Simulation summary

Y4AgZn [P4/mmm], (110)-oriented surface, 5.0-Å-thick slab by r2SCAN meta-GGA => work function Φ 3.05 eV
Ba3TaSn2O9 [P2/m], neutral point defect Va_O (site 4 of 4), relative to the pure elements, supercell of 30 atoms by HSE06 hybrid DFT (remark: doubtful: it includes the strain energy of another functional's geometry) => energy of formation 2.53 eV
BaO [P42/mnm] by HSE06 hybrid DFT => V/N 27.1 Å³/atom
Mg2Ag4SnGeSe8 [C2] by r2SCAN-L (remark: doubtful: it includes the strain energy of another functional's geometry) => formation energy per atom -0.53 eV per atom
NiCO5 [P1] by r2SCAN meta-GGA (remark: doubtful: the run may have ended in a false, metastable or unconverged electronic or spin state) => largest local spin magnetic moment μ_spin 1.488 Bohr magnetons
α-cristobalite GeO2 [P41212] by r2SCAN meta-GGA => calculated energy gap 4.07 eV [observed: GeO2 (rutile, P42/mnm): band gap = 4.68 eV]
Hf3S4Se2 [P31m], freestanding sheet, 1 monolayer by r2SCAN+D3(BJ) => formation energy per atom -1.70 eV per atom
Mn2FeCo [I4/mmm], (100)-oriented surface, 5.2-Å-thick slab by DFT (PBEsol) (remark: doubtful) => work function Φ 4.70 eV
orthorhombic antiperovskite Sr3SiO by mBEEF (remark: doubtful: it includes the strain energy of another functional's geometry) => formation energy per atom -1.45 eV per atom
orthorhombic Bi2SiO5 [Cmc21] by DFT (PBEsol) => onset energy of strong light absorption (abs. coeff. 10/μm) 4.242 eV, optical reflectance for 589 nm light 17.22 %, optical constant n at 589 nm 2.419, extinction coefficient at 589 nm 0.000, optical constant n at 193 nm 2.547, extinction coefficient at 193 nm 1.464
Cu4In3Sn3Bi2 [Cm] by MACE-MPA-0 (machine-learned potential) => V/N 23.8 Å³/atom
NiAu4Ag [P4/mmm], (101) surface, 11.1 Å film by HSEsol => calculated energy gap 0.00 eV
ordered Sn0.25Ge0.75 [P2/m], (100)-oriented surface, 6.8 Å layer with hydrogen surface passivation by DFT (PBEsol) (remark: doubtful: a label or description may not fit the structure that was computed) => ionization energy 4.46 eV
Zr4PtIn2Ga [I4/mmm] by HSE06 hybrid DFT => N(E) within ~0.4 eV of EF 0.544 states/eV per atom, excess enthalpy over a mechanical mixture of P4/mmm Zr4PtIn3 and P4/mmm Zr4PtGa3 16.02 meV per atom
Ca4AuSnN2 [Amm2], (010)-oriented surface, 7.0-Å-thick slab by r2SCAN meta-GGA => work function Φ 2.85 eV
Ba3Sr3Ca8 [P-1], neutral point defect Va_Sr (next to 4 Ba, 6 Ca and 2 Sr), 28-atom simulation cell by r2SCAN+SOC => N(E) within ~0.4 eV of EF 1.283 states/eV per atom
BeCdO2 [I-42d] by PBE0 => calculated maximum bandgap in the neighbourhood of the Fermi energy 3.662 eV, calculated energy separation between the highest filled and lowest empty states 3.662 eV
Mn2FePdNi8 [Amm2], neutral point defect Fe_Ni (site 5 of 5), relative to the pure elements, supercell of 24 atoms by HSE06 hybrid DFT (remark: doubtful: it includes the strain energy of another functional's geometry) => energy of formation 0.38 eV
HfS2 [R-3m], freestanding sheet, 2 ML by evGW0@PBEsol => calculated energy gap 2.42 eV [observed: bulk HfS2 (P-3m1): band gap = 1.96 eV]
Sr3PbTe4 [Pmmm], neutral H interstitial, 32-atom cell by r2SCAN+rVV10 => net spin magnetisation per cell 1 Bohr magnetons, largest local spin magnetic moment μ_spin 0.347 Bohr magnetons
cubic CaSiO3 perovskite [Pm-3m], Sr substituting for Ca, 12.5% Sr by r2SCAN+D3(BJ) => calculated maximum bandgap in the neighbourhood of the Fermi energy 4.899 eV, calculated energy separation between the highest filled and lowest empty states 4.899 eV
hexagonal BaFeO3, neutral point defect Va_O (site 2 of 2), 30-atom simulation cell by r2SCAN meta-GGA => N(E) within ~0.4 eV of EF 0.196 states/eV per atom, spin polarization P close to the Fermi level -88.48 %, net spin magnetisation per cell 20 Bohr magnetons, largest local spin magnetic moment μ_spin 3.763 Bohr magnetons
SrCu2AsSb [P4/nmm], point defect Bi_Sb, 1 out of 8 by r2SCAN meta-GGA => unit cell dimension a 4.471 angstrom, lattice parameter c 10.34 angstrom, avg. dopant–NN distance (5 neighbors) 2.742 angstrom, volume change per atom 0.613 %
Ag2Cu7 [I4/mmm] by vdW-DF3-opt1 => N(E) within ~0.2 eV of EF 0.299 states/eV per atom
Cs2SeF2Cl4 [I4/mmm], point defect Al_Se, 1 out of 4 by DFT (PBEsol) (remark: doubtful: the moment doesn't fit the electron count, so bands are partly filled on this k-mesh) => calculated maximum bandgap in the neighbourhood of the Fermi energy 2.536 eV, calculated energy separation between the highest filled and lowest empty states 0.000 eV
CoPt2Ni [R-3m], (11-20)-oriented surface, 8.0-Å-thick slab by r2SCAN meta-GGA => work function Φ 4.73 eV
Nb2RhAl3 [P63/mmc], neutral Nb vacancy, 36-atom cell, from the pure elements by WC (remark: doubtful: it includes the strain energy of another functional's geometry) => energy of formation 3.63 eV
PtTe [R-3m], Sn substituting for Pt, 1 in 14 by vdW-DF2 => N(E) within ~0.4 eV of EF 0.480 states/eV per atom
SrPd4Si2 [P42/mnm] by r2SCAN meta-GGA => formation energy per atom -0.72 eV per atom
La2Ru3Ni [R-3m], neutral point defect Ru_La, 24-atom simulation cell by r2SCAN+rVV10 => N(E) within ~0.4 eV of EF 1.013 states/eV per atom
CrRuIrGa [F-43m], (110)-oriented surface, 4.2-Å-thick slab by DFT (PBEsol) (remark: not the ground state) => surface energy 2.32 J/m^2
In7P6As [Imm2], point defect S_P (site 3 of 3), 1 out of 12 by r2SCAN meta-GGA => unit cell dimension a 4.222 angstrom, unit-cell parameter b 29.45 angstrom, lattice parameter c 5.955 angstrom, avg. dopant–NN distance (4 neighbors) 2.648 angstrom, volume change per atom 1.198 %